Simulation summary

Within r2SCAN+rVV10 shifted to the HSE06 gap, triclinic Tl2SiSeS2 (space group P-1, no. 2) is found to have a calculated excess of the optical onset over the energy gap of 0.39 eV, a photon energy hν at the 10 per micron onset of direct absorption of 3.02 eV, a direct optical absorption coefficient α at λ = 589 nm of 0.00 per μm and a theoretical maximum power conversion efficiency of a 0.5 μm thick solar cell from direct absorption of 6.8 %.